Crystal	Symmetry	System	Theory	Remark	Result
BaRhSbO6	P312	S substituting for O, 16.7% S	r²SCAN	-	unit-cell edge length a 5.404 Å; unit cell dimension c 5.962 Å; average nearest-neighbor distance at the 2-coordinate dopant site 2.368 Å; atomic volume change ΔΩ/Ω0 7.870 %
Co4NiSi5	P4/m	-	r²SCAN	doubtful: the run may have ended in a false, metastable or unconverged electronic or spin state	D(E) averaged from about 0.4 eV below to about 0.4 eV above EF 0.465 states/eV per atom; spin polarization around the Fermi energy -23.14 %; largest local magnetic moment (spin contribution) 0.476 Bohr magnetons
kyanite (Al2SiO5)	-	ruthenium atom occupying an aluminum lattice site (Ru_Al) (site 1 of 4), 1 out of 8	r²SCAN	-	energy of substitution 6.96 eV
Hg2Mo2O7	P-1	vanadium atom occupying a molybdenum lattice site (site 1 of 2), 1 out of 8	r2SCAN+rVV10+SOC	doubtful: it includes the strain energy of another functional's geometry	energy of substitution 0.75 eV
HfNb2Ge	Cmcm	(001) surface, 4.1 Å film	GGA-PBEsol	-	γ_surf 2.35 J/m2
Ca2FeMoO6	P21/c	(0 1 0) surface plane, 5.5 Å slab	HSE	-	calculated bandgap 1.17 eV
BaSiTe3	P-1	-	GGA-PBEsol	-	Debye temperature (elastic) 134.9 K
Mg3Al2Si3O12	Ia-3d	neutral O vacancy, 80-atom cell, from the pure elements	PBEsol+D3(BJ)	doubtful: it includes the strain energy of another functional's geometry	E_f 6.11 eV
NaAg2TlSe2	P-3m1	-	GGA-PBEsol	-	compression modulus 38 GPa
BaIrPtO6	P312	neutral barium interstitial (Ba_i), 27-atom cell, μi = μi(pure element)	BLYP	doubtful: it includes the strain energy of another functional's geometry	E_f -3.00 eV
Ti12InSn3	Pmmm	neutral titanium vacancy (V_Ti) (site 4 of 5), 32 atoms/cell	SCAN+rVV10	-	D(E) averaged from about 0.4 eV below to about 0.4 eV above EF 1.386 states/eV per atom
SrIrBN	P4/nmm	-	MACE-MPA-0 (machine-learned potential)	-	GH 44.22 GPa; VRH-averaged elastic modulus E 116.8 GPa; c11 181.3 GPa; c12 106.0 GPa; c13 57.94 GPa; c33 179.5 GPa
BaCaRh2Ge2	P4mm	Si substituting for Ge (site 2 of 2), 1 in 8	MACE-MPA-0 (machine-learned potential)	-	energy of substitution -0.27 eV
Rh2In2Sn	P-3m1	-	GGA-PBEsol	-	calculated bandgap 0.00 eV
Sr2CaAu	Pnma	(0 1 0) surface plane, 15.5 Å slab	v2-sregTM	-	calculated bandgap 0.00 eV
ZrMoWO8	Cm	-	HSEsol	-	threshold energy for strong absorption (10 per micrometer) 4.569 eV; reflectivity at 589 nm 12.54 %; refractive index n (λ = 589 nm) 2.097; extinction coefficient k at 589 nm 0.000; refractive index n (λ = 193 nm) 2.035; extinction coefficient k at 193 nm 1.136
HgInPSe	R3m	-	PET-OMat-S (machine-learned potential)	-	compression modulus 48 GPa
AgCuZnGeTe4	I-4	-	r²SCAN	-	D(E) averaged from about 0.4 eV below to about 0.4 eV above EF 0.140 states/eV per atom
LaAg6Al6	C2/m	neutral boron interstitial defect (B_i), 26 atoms/cell	r2SCAN-L	-	D(E) averaged from about 0.4 eV below to about 0.4 eV above EF 0.296 states/eV per atom
Mn3Zn2Ga2	C2/m	(1 0 0) surface plane, 13.4 Å slab	GGA-PBEsol	-	⟨dNN⟩ 2.524 Å; extent of the slab's atomic coordinates along the surface normal 12.57 Å; minimum interatomic distance 2.504 Å
TaW5Mo6	Immm	-	optB88-vdW	-	D(E) averaged from about 0.4 eV below to about 0.4 eV above EF 0.502 states/eV per atom
CaLaAgTe3	P21/m	-	GGA-PBEsol	-	lowest optical phonon frequency at Γ (imaginary shown as negative) 35.75 cm^-1
CaZnO2	Pnma	-	DFT-LDA	-	electron effective mass 0.33 m0
V2Mo	Fd-3m	neutral molybdenum vacancy (Vac_Mo), Mo-rich case, periodic cell with 24 atoms	DFT-LDA	doubtful: it includes the strain energy of another functional's geometry	E_f 5.37 eV